Calculated properties

At the DFT (LDA) level, V2ZnMgO6 (Amm2) shows a net magnetic moment μ of 0.20 Bohr magnetons per atom.

At the HLE17 level, the (100) surface of MgZnSe2 (Pmn21) (4.1 Å film) shows a valence band maximum below the vacuum level of 7.58 eV.

At the DFT-HSE06 level, Li replacing Zn in ZnSc4 (I4/mmm) (1 in 5) shows an energy of substitution of 1.02 eV.

According to PET-OMat-S+D3(BJ) (machine-learned potential), Sn2HfS2Se4 (C2/m) has a volume per atom of 24.6 Å^3/atom.

According to DFT-r2SCAN, PtPd2W (Fmmm) has a cell length a of 5.423 Å, a cell parameter along the b axis of 5.434 Å, a c lattice constant of 8.143 Å, a density of 16.38 g/cm3, an avg. NN distance rNN of 2.712 Å and an average distance from Pd to its 12 nearest neighbors of 2.770 Å.

According to MGGAC, the (110) surface of PdCrO4 (I41md) (6.7 Å film) has a max. atomic spin moment ms of 2.001 μ_B.

According to DFT-r2SCAN, As replacing O (site 1 of 3) in NaH3N2C2O3 (P2_1/m) (1 in 12) has a calculated largest spacing between adjacent energy levels near the Fermi level of 0.834 eV and a calculated HOMO-LUMO gap of 0.834 eV.

At the BEEF-vdW level, AuAg4MgCa (I-4m2) shows a density of electronic states g(E) within roughly 0.4 eV on either side of the Fermi level of 0.386 states/eV per atom and an alloy formation enthalpy from the I-4m2 parent compounds CaMgAg5 and CaMgAu5 of 5.369 meV per atom.